Computed values

DFT (PBEsol) gives rhombohedral MoNa2O6Ti (R3) ((0001)-plane biaxial strain: +3%) a strain component in the direction normal to (0001) of -1.579 %.

PBE+D3(BJ) predicts that rhombohedral SSeW (R3m) ((0001)-plane biaxial strain: +0.75%) has a strain component in the direction normal to (0001) of -0.392 %.

DFT (PBE) gives rhombohedral ordered Ge0.3Si0.7 (R3m) ((0001)-plane biaxial strain: -1.5%) a strain component in the direction normal to (0001) of 0.586 %.

DFT (PBEsol) predicts that wurtzite gallium nitride ((0001)-plane biaxial strain: +1.5%) has a strain component in the direction normal to (0001) of -0.710 %.

r2SCAN+D3(BJ) gives trigonal Ga4In4SSe7 (P3m1) ((0001)-plane biaxial strain: +0.75%) a strain component in the direction normal to (0001) of -0.409 %.

DFT (LDA) predicts that trigonal silica (P3121) ((0001)-plane biaxial strain: +2.4%) has a strain component in the direction normal to (0001) of -0.430 %.

PBE+D3(BJ) predicts that trigonal ordered Hf0.5Zr0.5S2 (P-3m1) ((0001)-plane biaxial strain: +2.4%) has a strain component in the direction normal to (0001) of -1.008 %.

DFT (PBEsol) predicts that Co4NiSi10 (R-3m) (+2% biaxial strain in the (0001) plane) has a strain component in the direction normal to (0001) of -1.361 %.

PBE+D3(BJ) predicts that MoReS3Se (P3m1) (-1.5% biaxial strain in the (0001) plane) has a strain component in the direction normal to (0001) of 1.253 %.

DFT (PBE) predicts that trigonal Bi2CrMnYb (P3m1) ((0001)-plane biaxial strain: +1%) has a strain component in the direction normal to (0001) of -0.977 %.

DFT (PBEsol) gives hexagonal ordered W0.5Mo0.5Ru3 (P-6m2) ((0001)-plane biaxial strain: +1%) a strain component in the direction normal to (0001) of -0.613 %.

PBE+D3(BJ) predicts that trigonal S2Se2TaW (P3m1) ((0001)-plane biaxial strain: -0.8%) has a strain component in the direction normal to (0001) of 0.216 %.